Simulation summary

Compound; Symmetry; Case; Method; Surface energy [J/m2]
SrLiP; P-6m2; (11-20) face, film thickness 6.4 Å; PBEsol; 1.0